crystal  symmetry  functional  abs. cross section per particle volume (small sphere in water, 400–700 nm) [μm²/μm³]  abs. cross section per particle volume (small sphere in water, 700–1350 nm) [μm²/μm³]
BaMg2Tl2  I4/mmm  r2SCAN  21  5.7